formula & symmetry & system & expt. & theory & remark & result \\
\hline
ordered Mg₀.₅Hg₀.₅Te & Amm2, no. 38 & - & - & DD-r2SCANH & - & calculated band gap 1.06 eV \\
Zr₂S₃ (zirconium sulfide) & C2/m, no. 12 & -2.25% uniaxial strain along [100] & - & r²SCAN & - & reflectance R at λ = 589 nm 32.75 %; RI at 589 nm 1.417; k (589 nm) 1.609; RI at 193 nm 2.279; k (193 nm) 1.705 \\
RbNbP₂O₈ & C2/m, no. 12 & - & - & GGA-PBEsol & without LO-TO splitting & top zone-centre optical mode 1239 cm-1 \\
intermetallic TaPd₇ & Fm3̄m, no. 225 & - & - & EAM (force field) & - & modulus of rigidity (Hill average) 33.30 GPa; isotropic Young's modulus in the Voigt–Reuss–Hill (VRH) scheme 93.76 GPa; elastic tensor component C11 183.2 GPa; elastic tensor component C12 162.1 GPa; elastic tensor component C44 68.35 GPa; VRH Poisson's ratio 0.408 \\
BeHg₄Te₅ (beryllium mercury telluride) & I4̄, no. 82 & +0.8% biaxial strain in the (001) plane & - & HSE & - & calculated minimum direct band gap 0.595 eV \\
intermetallic Ru₃Ni₂Al₅ & P2/m, no. 10 & +1.5% biaxial strain in the (001) plane, other dimensions held & - & AM05 & - & N(E) within ~0.2 eV of E_F 0.254 states/eV per atom \\
TlInCl₆ (thallium indium chloride) & C2, no. 5 & -1.2% biaxial strain in the (001) plane & - & PBEsol+D3(BJ) & - & m_e* 0.96 m_0 \\
InSeO₃F & P1̄, no. 2 & - & - & vdW-DF-cx & doubtful: it includes the strain energy of another functional's geometry & E_form -1.30 eV per atom \\
CaAsS₃ & R3̄, no. 148 & on the lattice of CaPS3 & - & HSE06+BSE & - & binding energy E_b of the lowest-energy direct exciton 0.554 eV \\
intermetallic Nb₅W & P4/mmm, no. 123 & - & - & r²SCAN & - & volumetric mass density 10.21 g/cm^3; average nearest-neighbor distance 2.820 Å; length of lattice vector a 3.267 Å; lattice parameter c 9.879 Å; average of the 8 shortest interatomic distances from the W site 2.802 Å \\
SrLaAgSTe2 & Cmcm & - & - & HSE & doubtful: it includes the strain energy of another functional's geometry & E_form -1.58 eV per atom \\
Hf₂WSi₃C₆ & P3m1, no. 156 & - & - & LDA & doubtful: it includes the strain energy of another functional's geometry & E_form 0.08 eV per atom \\
intermetallic TiTa₂Nb₄ & C2/m, no. 12 & - & - & PET-OMAD-S (machine-learned potential) & - & B_0 147 GPa \\
intermetallic FeIr₃ & Pm3̄m, no. 221 & - & - & LDA & not the ground state; doubtful & elastic tensor component C44 306.5 GPa; VRH Poisson's ratio 0.229; polycrystalline longitudinal sound velocity 5.989 km s⁻¹; v_t (polycrystal) 3.552 km s⁻¹; θ_D from elastic constants 499.5 K \\
intermetallic Ni₇Cd & Fm3̄m, no. 225 & - & - & MACE-MPA-0 (machine-learned potential) & - & B_0 173 GPa \\
NaCaLuF6 & P3 & - & - & GGA-PBEsol & - & elastic tensor component C33 156.6 GPa; elastic tensor component C44 50.60 GPa; VRH Poisson's ratio 0.272; polycrystalline longitudinal sound velocity 5.272 km s⁻¹; v_t (polycrystal) 2.952 km s⁻¹; θ_D from elastic constants 429.4 K \\
CsCN & Pmmn & - & - & DD-r2SCANH & - & calculated band gap 9.45 eV \\
ordered In₀.₂Ga₀.₈N & Cm, no. 8 & at 3 GPa & - & r2SCAN+rVV10 & - & m_e* 0.14 m_0 \\
CH3Cl3Sn & Pnma & - & - & r2SCAN+D3(BJ) & - & calculated minimum direct band gap 4.273 eV \\
Nb5Ag3 & Cmm2 & - & - & r²SCAN & - & length of lattice vector a 3.348 Å; unit-cell edge length b 4.414 Å; lattice parameter c 19.14 Å; volumetric mass density 9.257 g/cm^3; average nearest-neighbor distance 2.770 Å \\
α-UH₂O₄ & - & - & UH2O4 (β, Pbca): refractive index 1.735 (at 589 nm, least principal value) & GGA-PBEsol & - & minimum optical phonon frequency ω_min at the Γ point (imaginary modes negative) 56.89 cm-1; direction-averaged optical dielectric constant 4.382; orientationally averaged refractive index in the long-wavelength limit 2.093 \\
Ba2Mg2Sb3 & C2/m & +0.5% uniaxial strain along [001] & - & GGA-PBEsol & doubtful: the gap is so narrow that the bands may be inverted & m_e* 0.38 m_0 \\
K₃BrI₂ & Imm2, no. 44 & - & - & GGA-PBEsol & - & total (electronic + ionic) dielectric constant 3.6 \\
intermetallic ScNi₄Zn & F4̄3m, no. 216 & -0.75% biaxial strain in the (001) plane & - & r²SCAN & - & calculated band gap 0.00 eV \\